DFT results

Q: What does DFT-PBEsol give for a (11-20) slab of SrCsBr3 (R3c) (film 12.5 angstroms in thickness)?
A: The mean distance to the nearest neighbour is 3.062 Å, the distance between the film's outermost nuclei is 11.04 Å and the shortest distance between two atoms is 2.885 Å.

Q: What does DFT (r2SCAN) give for the (010) surface of Hf2Zr3Rh3 (Immm) (11.7 Å film)?
A: The mean distance to the nearest neighbour is 2.737 Å, the distance between the film's outermost nuclei is 9.864 Å and the shortest distance between two atoms is 2.667 Å.

Task: estimate the DFT-PBEsol result for a slab cut parallel to the (10-10) plane of NiCo5Fe6 (slab thickness ca. 10 Å, Miller indices {211} in the underlying cubic lattice, Ru substitution at the outermost Fe positions).
Answer: mean distance to the nearest neighbour 2.355 Å, height between the outermost atoms 9.460 Å and distance from a replaced site to the nearest atom of the rest of the film 2.347 Å

Task: estimate the DFT (r2SCAN) result for a (001) slab of Pt2Ru (I4/mmm) (film 17.5 angstroms in thickness).
Answer: mean distance to the nearest neighbour 2.680 Å, distance between the film's outermost nuclei 15.43 Å and shortest distance between two atoms 2.648 Å